First-principles data

Formula & Method & Remark & Reaction energy (electronic) [eV] & ΔG_rxn (200 °C, each gas at 1 bar) [eV] & ΔG_rxn (300 °C, each gas at 1 bar) [eV] & ΔG_rxn (400 °C, each gas at 1 bar) [eV] \\
\hline
reaction MoH2(EtCp)2(g) + 9 CH3OH(g) → Mo(s) + 9 CO(g) + 14 CH4(g) & optB88-vdW//rev-vdW-DF2 & this method missed its lab check, putting depositions too far uphill & -0.61 & -10.59 & -12.40 & -14.19 \\
reaction Ru(CH3)Cp(CO)2(g) + 8 CH3CH(CH3)OH(g) → Ru(s) + 8 CH3C(CH2)OH(g) + 2 CO(g) + 6 CH4(g) & rev-vdW-DF2 & this method missed its lab check, putting depositions too far uphill & 4.66 & -1.04 & -2.07 & -3.10 \\